Computed values

Ba2Pd6AuB (R-3m), neutral B vacancy, 40-atom cell
functional: mBEEF
mean density of states in a window of roughly ±0.4 eV centred on EF: 0.384 states/eV per atom